Calculated properties

As substituting for In near the interface of Al₂O₃ with In-terminated InAs(001), 6.8 Å into the InAs from interface 1, the upper cation-terminated (001) face of InAs against Al2O3, at a site bonded to 4 As
functional: HISS
remark: one site in one model; the same calculation in HSE06 missed its lab check
+2/+1 trap level above the InAs valence band edge: 0.55 eV